Computed values

Task: estimate the r²SCAN result for Zn3BeS4 (space group P-43m).
Answer: density 3.81 g/cm³, energy above competing phases 20 meV/atom and cohesive energy 3.53 eV/atom

Q: What does r²SCAN give for NaTaO2 (space group P63/mmc)?
A: The density is 9.05 g/cm³, the energy above competing phases is 17 meV/atom and the cohesive energy is 6.12 eV/atom.

Task: estimate the r²SCAN result for Ta4CoSi (space group P4/nbm).
Answer: density 14.29 g/cm³, energy above competing phases -51 meV/atom, cohesive energy 7.32 eV/atom and states at Fermi level 0.70 per eV per atom

Task: estimate the r²SCAN result for ThAgPO (space group P4/nmm).
Answer: density 9.20 g/cm³, energy above competing phases -13 meV/atom and cohesive energy 5.83 eV/atom

Q: What does r2SCAN+rVV10 give for potassium metaaluminate (KAlO2) (space group Pbca)?
A: The density is 2.89 g/cm³, the energy above competing phases is -147 meV/atom and the cohesive energy is 5.44 eV/atom.

Task: estimate the r²SCAN result for Pb3Sb4O9 (space group R3).
Answer: density 5.44 g/cm³, energy above competing phases 111 meV/atom and cohesive energy 4.01 eV/atom

Task: estimate the r²SCAN result for AuGe (space group Cmmm) (no spin).
Answer: density 11.06 g/cm³, cohesive energy 3.47 eV/atom and states at Fermi level 0.287 per eV per atom

Task: estimate the r²SCAN result for BaCr5S8 (space group C2/m).
Answer: density 4.20 g/cm³, energy above competing phases 23 meV/atom, cohesive energy 4.31 eV/atom and states at Fermi level 0.55 per eV per atom

Task: estimate the r²SCAN result for Zr3V2Sn3 (space group P63/mcm).
Answer: density 7.44 g/cm³, energy above competing phases 32 meV/atom, cohesive energy 4.98 eV/atom and states at Fermi level 0.36 per eV per atom

Task: estimate the r²SCAN result for Ba2Te (space group Pnma).
Answer: density 4.06 g/cm³, cohesive energy 3.42 eV/atom and states at Fermi level 0.23 per eV per atom

Task: estimate the r2SCAN+U result for Cu2Pd3O8 (space group C2/m).
Answer: density 6.62 g/cm³ and energy above competing phases 34 meV/atom

Experimentally, MgTiO3 (geikielite, ilmenite type, R-3) has a density of 3.896 g/cm³ (299 K, X-ray diffraction).
Q: What does r2SCAN+U give for magnesium metatitanate (MgTiO3) (space group C2/m)?
A: The density is 3.68 g/cm³.